A neutral W-on-Mo antisite defect (WMo) (next to 6 S) in monoclinic W2Mo2S7Se in #6 (relative to the pure elements, supercell of 24 atoms) was studied in PET-OMat-S+D3(BJ) (machine-learned potential), where its E_f equals 0.19 eV.
The neutral S vacancy (VS) (next to 2 Sn) in tetragonal SnSiS4 in #115 (relative to the pure elements, supercell of 24 atoms) was studied in PBE+D3(BJ), where its E_f equals 0.93 eV.
Within PET-OMat-S (machine-learned potential), neutral Cu in an interstitial position (Cu_i) in trigonal Sn5Si in #164 (supercell size: 36 atoms, chemical potential limit: Sn-rich) is found to have an E_f of 0.77 eV.
A neutral Pt interstitial in Pt in Fm-3m (27-atom cell, from the pure elements) was studied in PET-OMat-S (machine-learned potential), where its E_f equals 6.89 eV.